Calculated properties

| Formula | Space group | System | Theory | Remark | Result |
|---|---|---|---|---|---|
| wurtzite ZnO | - | complex of a Zn vacancy and an Ag-on-Zn substitution, charge -2, spin 1/2, about Cs symmetry, nucleus: O with 2 Zn at 1.89 Å and 1 Ag at 1.97 Å, 1.97 Å from the atom with the most spin | r2SCAN on HSE06 geometries | in a test radical the isotropic part was over 25% off the all-electron value | ¹⁷O isotropic hyperfine coupling constant -36.8 MHz; axial component of the ¹⁷O hyperfine tensor, (A∥ − A$_{iso}$)/2 -39.4 MHz |
| amorphous In-Ga-Zn oxide (In:Ga:Zn = 1:3:6) | - | In atom (neighbours O at 2.10, 2.11, 2.13, 2.21 and 2.29 Å; nearest metal Zn at 3.19 Å; 4.59 Å from the defect) at an O vacancy holding one H (charge 0; as H on metal; the missing O was bonded to 1 Ga and 3 Zn; nearest metals Zn at 1.5 Å, Zn at 1.9 Å, Zn at 2.3 Å, Ga at 2.5 Å and In at 3.6 Å) | LAK on r2SCAN geometries | not checked against measurements; a learned potential made the glass; it may ionize in a larger cell; the isotropic part lacks core polarization; this form is never the stable one in HSE06 | isotropic hyperfine interaction with the indium-115 nucleus 160 MHz; weakest principal hyperfine coupling to the indium-115 nucleus 155 MHz; principal hyperfine parameter A$_{ii}$ of ¹¹⁵In (second largest in magnitude) 155 MHz; largest-magnitude principal value of the ¹¹⁵In hyperfine tensor 170 MHz |
| LaSi$_2$ | I4$_1$/amd | Si randomly substituted for La, 19% of La sites, equivalent to 6.2 per 100 total lattice sites | DFT-PBEsol | many defects may have changed form on relaxing; not fully relaxed | smallest nearest-neighbour separation between lanthanum atoms 3.92 Å; minimum La–Si nearest-neighbor distance 2.97 Å; smallest nearest-neighbour separation between silicon atoms 2.31 Å |
| SiH$_3$SiHSiH$_3$ adsorbed on the Si-terminated NbSi$_2$(10$\bar{1}$2) surface pre-covered by 5.2 I nm⁻² | - | simulation cell of 1.53 nm² in the surface plane | optB88-vdW//rev-vdW-DF2 | the same calculation in rev-vdW-DF2 missed its lab check on clean surfaces; the surface itself rearranges; the layer rearranges into a higher form than its reference, and a lower one may exist | E$_f$ (vs. SiH$_4$(g), H$_2$(g)) -0.64 eV |
| Zn4SeS3 | P-43m | Sb on Zn's site, an ordered alloy | G0W0 from r2SCAN + r2SCAN relaxation energies | the host's gap may be too narrow; not converged with the cell's size; not checked against measurements | double donor level (+1/+2) above E$_v$ 0.52 eV; donor level (0/+1) above E$_v$ 2.37 eV; acceptor level (-1/0) above E$_v$ 2.90 eV |
| cubic CdTe | - | tellurium divacancy, lowest-energy configuration for each charge state | DFT (r2SCAN) | the pair may not be bound; not checked against measurements | transition level (+2/+4) above E$_v$ 0.06 eV; shift per unit pressure of the (+4/+2) defect level measured from the valence band edge, E$_T$ − E$_V$ -195 meV/GPa; pressure coefficient of the depth of the (+4/+2) charge transition level below the conduction band edge 275 meV/GPa |
| first transition state for In–N bond cleavage in In(NH$_2$)$_2$(NH$_3$)-NHIn(NH$_2$)$_2$(NH$_3$) (InN cluster model) by HCl in water | - | 3 further explicit waters, etchant at 1 mol/L, its parts already together, a path on which the metal first binds the new group; at this point: In-Cl forms | B3LYP-D4/C-PCM | - | In–N distance to the leaving group 2.195 Å; abs(ν$_{imag}$) 39 1/cm; indium–chlorine separation along the forming bond 3.218 Å; entering group–reaction centre–leaving group angle 75 degrees |
| wurtzite GaN co-doped with Ca (25% of cation sites) and Sn (25% of cation sites) | - | unstressed, one Ga$_{24}$Ca$_{12}$Sn$_{12}$N$_{48}$ SQS, uniform polarity inversion across the flat-layer hexagonal state | DFT (LDA) | not checked against measurements | energy barrier for polarization reversal 213.8 meV per formula unit; ΔE between final and initial polarization states, E$_{final}$ − E$_{initial}$, with dopants kept on their original sites 1.3 meV per formula unit |
| Co diffusion along the Σ9 (114)[1-10] symmetric tilt grain boundary in fcc Cu | - | - | RPBE | the same calculation in r2SCAN missed its lab check | relative stability of substitutional Co (energy above the lowest-energy Co state there) 0.00 eV; substitutional cobalt–copper vacancy pair energy relative to the most stable cobalt state there 0.74 eV; relative stability of the Co interstitial/interstitialcy (energy above the lowest-energy Co state there) 1.52 eV |
| zinc-blende GaAs | - | complex of an interstitial H atom and an As vacancy, net magnetization 1 μB (q = -1), 0 μB (q = -2) | DD-r2SCAN | one charge is never the lowest (negative U); the same atoms are lower as another defect; one vibration describes it poorly; such barriers missed their lab check, and real ones can be far lower | classical barrier for electron capture at charge state -1 (configuration-coordinate diagram) 0.17 eV |
| amorphous In2O3 | - | O atom (bonded to 4 In; 4.00 Å from the defect) at interstitial H (charge -1; as a hydroxyl; nearest metals In at 2.5 Å, In at 2.7 Å, In at 2.9 Å, In at 2.9 Å and In at 3.1 Å) | DFT (r2SCAN) | such values missed their lab check; a learned potential made the glass; the structure isn't a minimum in HSE06; it may ionize in a larger cell; metals trap two of the electrons, and in HSE06 such forms are almost never as stable as charge +1 | C_Q(¹⁷O) 2.27 MHz; η (EFG) 0.38 |
| Si$_3$N$_4$-covered Si(111) | - | N atom (bonded to 1 H at 1.01 Å and 2 Si at 1.68 to 1.72 Å; 3.2 Å from the defect's centre; 5.0 Å into the amorphous Si3N4 from the other interface) at an N vacancy (charge +1; 4.2 Å into the amorphous Si3N4 from the interface) in a stack | PBEsol ΔSCF on HSE06 geometries | atoms' shifts narrowly missed their lab check; one small model of the interface; atoms move off their sites | ΔE$_B$(N 1s) relative to the same atom in the defect-free system -1.50 eV; N 1s binding-energy shift excluding final-state screening, vs. the same atom with no defect -1.64 eV; ΔE$_B$^final(N 1s), screening term only, vs. the same atom without the defect 0.14 eV |
| wurtzite GaN | P63mc | Ca on Ga's site next to Si on Ga's site, charge +1, spin 1/2, about C1 symmetry, nucleus: N with 3 Ga at 1.96 to 1.98 Å and 1 Ca at 2.26 Å, with the most spin | hybrid DFT (HSE06) | - | smallest-magnitude principal value of the ¹⁴N hyperfine tensor -7.80 MHz; intermediate-magnitude principal value of the ¹⁴N hyperfine tensor -7.86 MHz; largest-magnitude principal value of the ¹⁴N hyperfine tensor 100 MHz; core-polarization contribution to the ¹⁴N isotropic hyperfine coupling constant -36.7 MHz |
| OH⁻-induced splitting of the Si–N bond of the water-solvated silicon nitride cluster SiF$_3$-N(SiH$_3$)$_2$ | - | explicit solvation by 4 further H2O, 1 mol dm⁻³ etchant, by an associative mechanism | ωB97M-V/SMD//B3LYP-D4 | this method missed its lab check; a structure keeps a stray imaginary mode | electronic energy of formation of the first intermediate (adduct) from the isolated reactants -69.3 kJ mol⁻¹ |
| amorphous HfSiO4 | - | reaction Si-O + HBr → Si-Br + H-O of one molecule with one Si-O bond, at one 1.6 Å bond picked as typical, with the attacked Si bonded to 4 O, and the leaving O to 2 Si at an angle of 131° to the bond | r2SCAN+rVV10 | a learned potential made the glass; the molecule splits at another bond first; the attacked bond doesn't fully break | ΔZPE of reaction (vs. free molecule + bare glass) 0.15 eV |
| Al solute diffusion along the fcc-Ir Σ7 (321)/[$\bar{1}$11] symmetric tilt GB | - | - | RPBE | the same calculation in r2SCAN missed its lab check | Q along [$\bar{1}$11] (formation + migration) 2.38 eV; Q along [1$\bar{4}$5] (formation + migration) 2.50 eV; change in diffusion activation energy from bulk to boundary (direction of lowest activation energy) -1.47 eV; activation energy of the triple product sδD_gb minus that of bulk diffusion (easiest direction) -1.60 eV |
| TaN | P$\bar{6}$m2 | Li-on-Ta substitution | PBEsol on r2SCAN geometries | not checked against measurements; a structure wasn't relaxed in its final electronic state | solution energy of Li relative to bulk Li and bulk Ta 2.30 eV |
| HfC | Fm-3m | Na migration by the interstitial mechanism | DFT (r2SCAN) | - | Bader charge of Na in the lowest-energy configuration 0.69 e; Na magnetic moment in the lowest-energy configuration 0 Bohr magnetons; relaxation volume Ω$_{rel}$ of the lowest-energy state 16.6 Å3; d$_{min}$(Na-C) in the lowest-energy configuration 2.13 Å; d$_{min}$(Na-Hf) in the lowest-energy configuration 2.28 Å |
| insertion channel of the gas-phase SiF$_2$ + HfI$_4$ reaction leading to Hf(SiF$_2$I)I$_3$ | - | - | collision-limit rate theory on PW6B95-D3(BJ)//ωB97X-D3(BJ) | the same calculation in ωB97M-V missed its lab check on rates; no saddle was found, and the real rate may be far lower; may be far slower at low pressure; the bond is only partly broken in the product | upper limit to log₁₀ k at 100 °C (high-pressure limit, k in cm³ molecule⁻¹ s⁻¹) -9.6; upper limit to log₁₀ k at 200 °C (high-pressure limit, k in cm³ molecule⁻¹ s⁻¹) -9.6; upper limit to log₁₀ k at 300 °C (high-pressure limit, k in cm³ molecule⁻¹ s⁻¹) -9.9; upper limit to log₁₀ k at 400 °C (high-pressure limit, k in cm³ molecule⁻¹ s⁻¹) -10.3 |
| (101)-oriented alpha-cristobalite SiO$_2$ with 4.9 Q3 Si-OH surface sites per nm² | - | band of the antisymmetric C-H stretch of CH3 bonded to N (the lower in wavenumber of 2 such; 2 modes per cell) at the reacting site after the step Al-O-H* + Hf(NMe2)4 → Al-O-Hf(NMe2)3* + HNMe2 (earlier: AlMe3 monomer binds at O-H and loses Me as CH4, then H2O replaces the grafted group's Me with OH, releasing CH4 (twice)), lateral cell size 1.6 nm² | r2SCAN+rVV10 | not checked against measurements; the product may have lower forms | IR intensity per cell with the field normal to the surface 6.9 km/mol |
| AlN(10-10), with one F on each top Al and one H on each top N | - | reacted SiH2Cl2 (split into ClFH2Si (with F from the slab, with no bond to the surface) and Cl (on Al)), surface coverage 1.08 nm⁻² | r2SCAN on r2SCAN+rVV10 geometries | other products may be lower | adsorbate-induced vacuum level shift relative to the adsorbate-free surface -0.69 eV |
| hydroxylated hexagonal La$_2$O$_3$(0001) (10.0 OH/nm²) | - | O atom (in CHO2; bonded to C, and to La of the surface; accepting an H bond from O) of the adsorbed product of the step OH* + HCOOH → O2CH* + H2O, surface coverage 0.83 nm⁻² | r2SCAN on r2SCAN+rVV10 geometries | one of several forms of this termination; the surface is metastable, as it has a lower form; the product may have lower forms; a little less sure, as it converged slowly | final-state partial charge on O from Bader analysis, including the charge of the core hole -0.71 e; increase in the adsorbate's Bader electron population with the core hole (an overestimate of the charge transfer) 0.17 |
| gaseous GeOCl | - | name: chlorooxogermanium | binary-encounter-Bethe (BEB) theory on G0W0 levels//ωB97X-D3(BJ) | not checked against measurements | total electron impact ionisation cross-section at 100 eV 7.91 Å²; total electron impact ionisation cross-section at 200 eV 6.23 Å²; total electron impact ionisation cross-section at 500 eV 3.63 Å²; total electron impact ionisation cross-section at 1000 eV 2.19 Å² |
| ZnTe:Sb (F-43m, [Sb] = 1.1×10²¹ cm⁻³, 6.25% of the Te sublattice) | - | periodically arranged neutral impurities, cell dimensions from r2SCAN+rVV10 for the undoped crystal, no spin-orbit interaction | TASK on r2SCAN geometries | the same calculation in HSE06 missed its lab check | band-filling shift of the absorption edge for as many holes in the rigid bands of the dopant-free host 0.452 eV; optical effective mass of the undoped host at the same hole concentration in the rigid-band approximation 0.537 mₑ; unscreened intraband plasma energy ħω_p of the dopant-free host with the Fermi level rigidly shifted to the same hole density 1.69 eV |